DFT results

Formula, Symmetry, System, Functional, Remark, Result
GaPtTi, #194, "(11-20)-oriented surface, film 6.5 angstroms in thickness", PBEsol+DMFT, -, theoretical bandgap 0.00 eV
SnCdCu2S3Se, #8, -, HSE06, -, theoretical E_LUMO − E_HOMO 0.978 eV
orthorhombic beryllium silicon nitride, -, -, optB88-vdW, -, theoretical widest DOS gap near the Fermi level E_F 5.338 eV; theoretical E_LUMO − E_HOMO 5.338 eV
Zn4Rh2GeSi, #187, -, HISS, -, electronic DOS in a window of about ±0.4 eV centered on the Fermi energy 0.149 states/eV per atom
ordered Sn0.6Si0.4, #8, "V_Sn^× (site 1 of 6), 30-site supercell", r2SCAN+SOC, -, electronic DOS in a window of about ±0.4 eV centered on the Fermi energy 0.222 states/eV per atom
HfZr4C5, I4/mmm, "neutral Zr-on-Hf antisite, 50-atom cell", r2SCAN, -, electronic DOS in a window of about ±0.4 eV centered on the Fermi energy 0.125 states/eV per atom
Ga3NPAs, #44, "(010)-oriented surface, film 5.5 angstroms in thickness", HSE06, -, theoretical E_g (direct) 0.692 eV
Rh3Ir3Mo2, #187, "N_i^×, 24-atom host supercell, chemical potentials taken from the elemental phases", r2SCAN, -, defect formation enthalpy ΔH_f 2.29 eV
Ga3Co4Hf2, #12, -, PBEsol, -, bulk modulus K 166 GPa
Ba2Bi2Se5, P-3m1, "neutral Se vacancy (next to 3 Bi), 36-atom cell, from the pure elements", r2SCAN, doubtful: it includes the strain energy of another functional's geometry, defect formation enthalpy ΔH_f 1.97 eV
HgLi2SiSe4, #121, "(100)-oriented surface, film 5.7 angstroms in thickness", LDA, -, theoretical E_g (direct) 1.350 eV
WRbCl6, #166, "(11-20)-oriented surface, film 9.5 angstroms in thickness", HSE06, -, theoretical bandgap 0.00 eV
WNbS2Te2, -, "P_S (next to 2 Nb and 1 W) in a sheet, 1 in every 12 substituted", r2SCAN, "doubtful: the cells may differ in a second way, such as a distortion that only some of them made, so their differences needn't come from the stated change", electronic DOS in a window of about ±0.4 eV centered on the Fermi energy 0.453 states/eV per atom
NiMnRh4Se12, #2, -, PBEsol+DMFT, -, theoretical bandgap 0.00 eV
thorium nitride iodide (ThNI), -, two-dimensional (2D) nanosheet, HSE06, -, ionization potential 6.66 eV
Si4C3Ge, #26, -, HSE06, -, theoretical widest DOS gap near the Fermi level E_F 1.329 eV; theoretical E_LUMO − E_HOMO 1.329 eV